Computed values

At the DFT (r2SCAN) level, monoclinic Au1 N4 Na1 O12 in P21/c, #14 shows an Au quadrupolar coupling constant CQ (absolute value) of 107 MHz and a highest-frequency Au NQR line of 54.8 MHz.
At the DFT (r2SCAN) level, Mg2Au2Zn in P4/mbm shows an Au quadrupolar coupling constant CQ (absolute value) of 86.4 MHz and a highest-frequency Au NQR line of 43.9 MHz.
At the DFT (r2SCAN) level, CaAu2In5 in Immm shows an Au quadrupolar coupling constant CQ (absolute value) of 130 MHz and a highest-frequency Au NQR line of 67.9 MHz.
According to DFT (r2SCAN), orthorhombic Ir1 Ti1 Zn2 in Pmmn, #59 has an Ir quadrupolar coupling constant CQ (absolute value) of 103 MHz and a highest-frequency Ir NQR line of 54.4 MHz.
At the DFT (r2SCAN) level, rhombohedral Au6 Sc1 Zn8 in R-3, #148 shows an Au quadrupolar coupling constant CQ (absolute value) of 186 MHz and a highest-frequency Au NQR line of 96.6 MHz.
At the DFT (r2SCAN) level, LaAu2Ga2 in I4/mmm shows an Au quadrupolar coupling constant CQ (absolute value) of 52.0 MHz and a highest-frequency Au NQR line of 26.0 MHz.
According to r2SCAN+rVV10, orthorhombic Cu1 Hg1 I1 S1 in Pna21, #33 has a Hg quadrupolar coupling constant CQ (absolute value) of 524 MHz and a highest-frequency Hg NQR line of 263 MHz.
At the DFT (r2SCAN) level, hexagonal In3 Ir2 Ti3 in P-62m, #189 shows an Ir quadrupolar coupling constant CQ (absolute value) of 218 MHz and a highest-frequency Ir NQR line of 109 MHz.